## alpha-germanium(II) selenide [Pnma, no. 62]
r²SCAN+rVV10 results
crystallographic density Dx: 5.32 g/cm^3
decomposition energy (negative if stable): 29 meV per atom
E_coh: 3.59 eV atom⁻¹
experimental value: density 5.6 g/cm³ (orthorhombic, 298 K), cohesive energy 642 kJ/mol, or 3.33 eV per atom (heats of formation)

## Li4SrP2 [R-3m], temperature: 300, mass of: Sr, mass: 31.0
Boltzmann equation in r²SCAN+rVV10, with Sr's mass set to 31 results
remark: relaxed again to a volume 8% larger than its try's
directionally averaged κL at 300 K from the r2SCAN phonon BTE with one element's mass altered: 5.22 W/(m K)
maximum directional κL at 300 K from the r2SCAN phonon Boltzmann transport equation with one element's mass modified: 5.70 W/(m K)
minimum over directions of the lattice thermal conductivity κl at 300 K from r2SCAN Boltzmann transport with mass substitution on one element: 4.27 W/(m K)
r2SCAN-BTE phonon thermal conductivity anisotropy factor (highest/lowest direction) at 300 K after changing the atomic mass of one element: 1.33
isotopically pure average lattice thermal conductivity at 300 K (r2SCAN, BTE, one element's mass changed): 5.30 W/(m K)
mean relative phonon linewidth at 300 K (BTE, r2SCAN, one element's mass changed): 1.91 %

## Sc₂GeS [R3̄m, no. 166]
r2SCAN results
heat of formation: -1.52 eV atom⁻¹

## CdBe₂Se₃ [Cmc2₁, no. 36], temperature: 300
r²SCAN+rVV10 results
κph ∥ c (300 K, BTE, r2SCAN): 12.32 W/(m K)

## Zn2SnSiP4 [I-4]
G0W0 from r²SCAN results
G₀W₀ conduction-band complexity factor: 0.9
G0W0 electron effective mass along the lightest direction: 0.42 mₑ
me* (G0W0, heaviest direction): 0.67 mₑ
assured electron Fermi-surface complexity factor Nv*K* at the G₀W₀ level: 0.9
assured DOS mass md* for electrons from G₀W₀: 0.53 mₑ

## Cu₂InAlSe₂S₂ [C2, no. 5], (001) surface
r2SCAN results
surface formation energy: 0.50 J/m^2

## MnAl₃ [I4/mmm, no. 139]
revTPSS results
magnetic moment: 0.45 μ_B/atom

## warwickite MgScO(BO₃), temperature: 300
r2SCAN results
κph ∥ c (300 K, BTE, r2SCAN): 4.71 W/(m K)